DFT results

At the ωB97M-V/C-PCM//B3LYP-D4 level, OH⁻-mediated Si–Si scission of SiH(GeH3)2-SiH3 (a cluster representing SiGe) in aqueous medium (3 further explicit waters, etchant at 1 mol/L, associative path) (remark: this method missed its lab check) shows a Gibbs energy barrier at 25 °C (largest rise from the reactants or any minimum reached first) of 50.8 kJ/mol and a log10 of the Eyring rate per bond in s⁻¹ (25 °C, 1 mol/L of etchant) of 3.9.
According to ωB97X-D3(BJ), the reactant complex of the gas-phase oxidative addition Ir(acac)(cod) + HCl → IrH(acac)(cod)Cl (singlet; acac: acetylacetonate, cod: 1,5-cyclooctadiene) has an entropy at 298 K and 1 bar relative to the separated reactants of -130.2 J/(mol K) and a total Hirshfeld charge on the first reactant's atoms of 0.10 e.